Simulation summary

Crystal & Space group & Case & Functional & Result \\
\hline
orthorhombic Fe$_2$PtPd & Pmmm & - & DFT (PBEsol) & mean density of states in a window of roughly ±0.2 eV centred on E$_F$ 0.685 states/eV per atom; spin polarization near the Fermi level -48.69 %; maximum local spin moment 2.991 μ_B \\
tetragonal B$_2$S$_2$Te & I4$_1$md & at 4.5 GPa & DFT (PBE) & mean atomic volume 16.1 Å³ per atom \\